Calculated properties

At the r2SCAN level, V$_{2}$CH (P-3m1, No. 164) shows an energy of formation of -0.5 eV per atom. According to HSE06, KRbO (F-43m, No. 216) has an energy of formation of -0.9 eV per atom.